Computed values

When Er on GaP(110) is calculated with r²SCAN, the interface energy per unit area is -2.22 J/m2.
We ran r²SCAN on NiAl on CdSe(000-1) and found that its interface energy per unit area is 1.09 J/m2.
We ran r²SCAN on Cu on AlAs(110) and found that its interface energy per unit area is 1.19 J/m2.
We ran r²SCAN on Y3Ge5 on ZnSe(001) and found that its interface energy per unit area is -0.961 J/m2.
We ran r²SCAN on GdSi on GaP(110) and found that its interface energy per unit area is -0.541 J/m2.
We ran r²SCAN on HfC on ZnTe(001) and found that its interface energy per unit area is 0.854 J/m2.
We ran r²SCAN on Mo on Cd2SeTe(001) and found that its interface energy per unit area is 1.45 J/m2.
We ran r²SCAN on Ga on Ge(001) and found that its interface energy per unit area is 0.726 J/m2.
We ran r²SCAN on Ir on Ga2AsP(110) and found that its interface energy per unit area is 0.672 J/m2.
When Ti on BeTe(110) is calculated with r²SCAN, the interface energy per unit area is 0.121 J/m2.
We ran r²SCAN on Pd on BeTe(001) and found that its interface energy per unit area is -0.501 J/m2.
When YSi on Ge(001) is calculated with r²SCAN, the interface energy per unit area is -0.0648 J/m2.
We ran r²SCAN on Zn on Si(111) and found that its interface energy per unit area is 0.753 J/m2.
When Mo/Pb is calculated with r²SCAN, the interface energy is 1.40 J/m2 and the separation work per unit interface area is 1.94 J/m2.
When TiGe2 on InP(001) is calculated with r²SCAN, the interface energy per unit area is 0.814 J/m2.
We ran r²SCAN on Na on Si(001) and found that its interface energy per unit area is 0.353 J/m2.
We ran r²SCAN on La on BAs(110) and found that its interface energy per unit area is -2.73 J/m2.
We ran r²SCAN on TaB2 on CdSe(0001) and found that its interface energy per unit area is 0.974 J/m2.
When GdSi2 on Si(001) is calculated with r²SCAN, the interface energy per unit area is 0.771 J/m2.
When Nb on InP(001) is calculated with r²SCAN, the interface energy per unit area is -0.581 J/m2.
We ran r²SCAN on Bi on Ge(110) and found that its interface energy per unit area is 0.532 J/m2.
We ran r²SCAN on Ca5Si3 on SiGe(110) and found that its interface energy per unit area is 0.166 J/m2.
When Sc3Si5 on CdSe(000-1) is calculated with r²SCAN, the interface energy per unit area is -0.508 J/m2.
We ran r²SCAN on the Co/Pb interface and found that its interface energy is 1.01 J/m2 and its separation work per unit interface area is 1.70 J/m2.
When Ca on ZnSe(001) is calculated with r²SCAN, the interface energy per unit area is -4.62 J/m2.
We ran r²SCAN on Re on InGaAs2(110) and found that its interface energy per unit area is 1.30 J/m2.
We ran r²SCAN on Be on InGaAs2(110) and found that its interface energy per unit area is 1.55 J/m2.
We ran r²SCAN on Sr on InAs(001) and found that its interface energy per unit area is -3.70 J/m2.
We ran r²SCAN on Y3Ge5 on AlAs(001) and found that its interface energy per unit area is -0.164 J/m2.
When WC on InAs(001) is calculated with r²SCAN, the interface energy per unit area is 2.53 J/m2.
We ran r²SCAN on Au on InAs(001) and found that its interface energy per unit area is 0.463 J/m2.
We ran r²SCAN on Ti2AlC on In2AsP(001) and found that its interface energy per unit area is -0.250 J/m2.